First-principles data

Compound & Space group & System & Method & Remark & Result \\
\hline
amorphous Al2O3 with 7.2 OH per nm² & - & tetrakis(dimethylamido)hafnium adsorbed on a full inhibitor layer of acetylacetone (enol) (bound by Hacac + OH* → C5H7O2* + H2O; 3.6 per nm²), 1.11 nm² cell & rev-vdW-DF2//r2SCAN+rVV10 & not checked against measurements; includes a rearrangement of the surface; one patch of a glass that a learned potential made; the slab has a lower form & molecular adsorption energy (negative if bound) -0.57 eV \\
(0001) surface of ruthenium with a quarter monolayer of oxygen in a (2×2) array of hcp hollows, following uptake of 11.9 fluorine atoms per square nanometer & - & 1.01 nm² cell & r2SCAN+rVV10 & a rebuilt layer, which a real surface needn't reach & mean Bader charge (added F bonded to 1 Ru) -0.52 e; mean F-Ru bond length (added F bonded to 1 Ru) 1.859 Å \\
adsorbed MoOBr4 on Si-terminated tetragonal MoSi2(112) & - & - & rev-vdW-DF2 & the surface itself rearranges; some starts fell apart, so it may be short-lived & zero-point energy change on adsorption 0 eV; net Bader charge on the adsorbate -1.97 e; work function change on adsorption (one adsorbate per 1.24 nm²) 0.88 eV; highest harmonic wavenumber of the adsorbate 625 cm-1 \\
Si(100)-(2×1), with one H on each dimer atom, after replacing 6.8 H per nm² by F & - & 1.18 nm² cell & r2SCAN+rVV10 & this method missed its lab check on level shifts & highest occupied level of the slab's upper half (relative to vacuum) -6.71 eV; lowest unoccupied level of the slab's upper half (relative to vacuum) -5.48 eV \\
cubic Al3Sc & Pm-3m, No. 221 & substitutional Ir on the Al site & LAK + defect scattering theory & not checked against measurements & residual resistivity in the dilute limit 23.1 μΩ cm per at.% \\
gaseous ScBr & - & name: scandium monobromide & B2GP-PLYP-D3(BJ)//ωB97X-D3(BJ) & not checked against measurements; a ground state's spin is unsure & vertical ionization energy 6.50 eV; adiabatic ionization energy 6.46 eV; vertical electron affinity 1.14 eV; adiabatic electron affinity 1.21 eV \\
In-Ga-Zn oxide (amorphous, 1:4:1 metal atomic ratio) & - & O atom (bonded to 2 Ga and 1 Zn; 3.36 Å from the defect) at an O vacancy (charge 0; the missing O was bonded to 1 In and 1 Ga; nearest metals Ga at 1.6 Å, In at 1.7 Å, Ga at 2.8 Å, Zn at 3.0 Å and Ga at 3.7 Å) & LAK on r2SCAN geometries & such values missed their lab check; a learned potential made the glass & quadrupole coupling C_Q of ¹⁷O 5.65 MHz \\
gas-phase ion-pair formation e⁻ + Ru(allyl)(CO) → Ru(CO)⁺ + allyl⁻ + e⁻ & - & - & r2SCAN-D4//ωB97X-D3(BJ) & not checked against measurements & thermochemical threshold energy at 0 K 10.24 eV \\
orthorhombic Ta3N5 & Cmcm, No. 63 & substitutional Zr on the Ta site, on the 4c site with 6 N neighbours at a mean 2.08 Å & r2SCAN & - & Bader charge of the Zr atom (defect charge +3) 2.37 e; Bader charge of the Zr atom (defect charge -1) 2.45 e \\
Si(OEt)4 adsorbed on fluorinated monoclinic HfO2(-111), with 18.3 F per nm² & - & coverage 0.76 per nm², intact & r2SCAN+rVV10 & the surface is metastable, as it has a lower form; a bond of the surface opens & net Bader charge on the adsorbate 0.21 e; vacuum level shift on adsorption -1.79 eV \\
gaseous Al(tBu)2⁺ & - & singlet, cation of: bis(tert-butyl)aluminium & ωB97X-D3(BJ) & - & Hirshfeld charge on the Al atom 0.81 e; Hirshfeld charge on each tert-butyl ligand 0.09 e \\
polar o-Hf0.5Zr0.5O2 co-doped on the cation sublattice with Lu (12.5%) and Nb (12.5%) & - & stress-free, one quasi-random Hf12Zr12Lu4Nb4O64 cell, uniform polarization reversal with oxygen crossing the cation planes, through Pbcm & LDA & the same calculation in r2SCAN+rVV10 missed its lab check; real films switch at far lower fields & intrinsic coercive field from the path's steepest slope (forward) 16.5 MV/cm; intrinsic coercive field from the path's steepest slope (backward) 17.2 MV/cm \\
an O vacancy with added 2 F near the interface of SiO2 on the polar faces of GaN & - & 0.7 Å into the amorphous SiO2 from interface 1, the Ga face, (0001), of GaN against SiO2 & HISS & one site in one model; not checked against measurements & passivation reaction energy (negative if exothermic) exchanging atoms with F2 molecules (Fermi level at mid-gap of GaN) -9.39 eV; passivation reaction energy (negative if exothermic) from 2 HF, releasing H2 (Fermi level at mid-gap of GaN) -3.31 eV \\
ZnO (space group P63mc) doped with 2.6×10²¹ cm⁻³ I (6.25% of the O sublattice) & - & periodic array of neutral dopants, at the undoped r2SCAN lattice, no spin-orbit coupling & TASK on r2SCAN geometries & the same calculation in HSE06 missed its lab check; the mass is rough, as the band is strongly mixed & optical effective mass of the electrons 0.591 m_e; unscreened plasma energy 2.48 eV \\
3L MoS2/WS2/MoS2 (AbA BcB CbC, bottom → top) & - & sites lettered from the bottom, anions in capitals, strained to a common lattice & rev-vdW-DF2 & not checked against measurements & spacing between the facing atomic planes of layers 1 and 2 (from the bottom) 3.038 Å; spacing between the facing atomic planes of layers 2 and 3 (from the bottom) 3.051 Å \\
reaction Ir(Me-amd)* + O* → Ir* + CH3NC(CH3)(O)NCH3* on Ir(111) & - & Me-amd: N,N'-dimethylacetamidinate & RPBE//rev-vdW-DF2 & this method puts whole depositions too far uphill & reaction energy (each species adsorbed separately) 1.81 eV \\
gas-phase ion-pair formation e⁻ + InMe2(NHMe) → InMe2⁻ + NHMe⁺ (rearranged) + e⁻ & - & - & PBE0-D3(BJ)//ωB97X-D3(BJ) & not checked against measurements & thermochemical threshold energy at 0 K 7.73 eV \\
amorphous InGaZnO4 (a-InGaZnO4) & - & O atom (of a hydroxyl; neighbours In at 2.15 Å (which has 6 O), Zn at 2.25 Å (5 O), In at 2.31 Å (6 O); H at 0.975 Å; 0.97 Å from the defect) at interstitial H (charge -1; as a hydroxyl; nearest metals Ga at 2.7 Å, In at 2.8 Å, In at 2.8 Å, Zn at 2.9 Å and In at 2.9 Å) & r2SCAN & such values missed their lab check; a learned potential made the glass; it may ionize in a larger cell; metals trap two of the electrons, and in HSE06 such forms are almost never as stable as charge +1 & quadrupole coupling C_Q of ¹⁷O -5.70 MHz; field-gradient asymmetry η 0.52 \\
Ni substituting for Si at the (101) twin boundary in MnP-type NiSi & - & 0.99 solute atoms per nm² & PBEsol & not checked against measurements; a lower structure may exist & segregation energy from the same sort of site in bulk NiSi (negative if bound) (most stable site) -0.11 eV \\
the gas-phase dissociation SiF3Br⁺ → SiF2Br + F⁺ & - & - & ωB97M-V//ωB97X-D3(BJ) & not checked against measurements & dissociation energy at 0 K 12.80 eV \\
freestanding ZrO2 membrane with (001) faces and 6 cation layers, derived from the centrosymmetric Pbcn polymorph & - & indexed on a 5.0 × 5.6 × 5.2 Å cell, with 2 H2O taken up on each face per 28 Å² cell & r2SCAN+rVV10 & not checked against measurements; the Pbcn crystal isn't quite a minimum; it may have no barrier to the lower form; only metastable & change from the bulk in the spacing between cation layers 1 and 2 (counted from the surface, mean of both faces) -0.5 %; change from the bulk in the spacing between cation layers 2 and 3 (counted from the surface, mean of both faces) 0.5 %; change from the bulk in the spacing between cation layers 3 and 4 (counted from the surface, mean of both faces) -0.3 % \\
Mo (110), bare & - & tetrakis(dimethylamido)hafnium adsorbed on a full inhibitor layer of butylphosphonic acid (bound by BuPO3H2 → PC4H10O3* + ½ H2; 5.9 per nm²), 1.54 nm² cell, gas at 10 Pa & transition-state theory on rev-vdW-DF2//r2SCAN+rVV10 & not checked against measurements; with estimated vibrations & log10 of the equilibrium fractional coverage by the intact molecule, ignoring reactions (250 °C) -11.5 \\
carbon interstitial in the subsurface region of W(110) & - & 1.8 C atoms/nm², most stable site 2.15 to 4.3 Å deep & r2SCAN+rVV10 on rescaled rev-vdW-DF2 geometries & the same calculation in rev-vdW-DF2 missed its lab check on pure metals & absorption energy (C taken from gaseous CH4 minus 2 H2, negative if exothermic) 3.20 eV; energy relative to C on the surface 2.28 eV \\
amorphous SiO2 with 4.1 OH/nm² & - & reaction Ru(tmm)(CO)3 → Ru(tmm)(CO)2* + CO (Ru(tmm)(CO)3 = tricarbonyl(trimethylenemethane)ruthenium) at a full inhibitor layer of benzotriazole (bound by benzotriazole + OH* → C6H4N3* + H2O; 2.1 per nm²), 1.45 nm² cell & HSE06-D3(BJ)//r2SCAN+rVV10 & not checked against measurements; one patch of a glass that a learned potential made; the slab has a lower form & reaction energy (from the separated reactants to the adsorbed products) 0.96 eV; reaction energy (from the separated reactants to the separated products) 1.20 eV \\